Computed values

crystal  space group  case  functional  work function [eV]
orthorhombic HoPt  Pnma, #62  (210)-oriented surface  DFT-r2SCAN  3.45